Calculated properties

At the r²SCAN+rVV10 shifted to the HSE06 gap level, Na2HgGeS4 [No. 82] shows a refractive index at 589 nm (across c) of 2.34 and a refractive index at 589 nm (along c) of 2.28.
According to r²SCAN+rVV10 shifted to the HSE06 gap, C26H24Br2CoN4O8 [No. 2] has a refractive index at 589 nm (at 30° from c) of 1.65, a refractive index at 589 nm (at 39° from b) of 1.71 and a refractive index at 589 nm (at 30° from a) of 1.91.
At the r²SCAN+rVV10 shifted to the HSE06 gap level, C6H4MoN6O8Zn2 [No. 121] shows a refractive index at 589 nm (across c) of 1.68 and a refractive index at 589 nm (along c) of 1.96.
According to r²SCAN shifted to the HSE06 gap with spin–orbit coupling, Tl3AtF2 [No. 11] has a refractive index at 589 nm (at 3° from a) of 2.81, a refractive index at 589 nm (along b) of 2.86 and a refractive index at 589 nm (nearly perpendicular to the ab plane) of 3.04.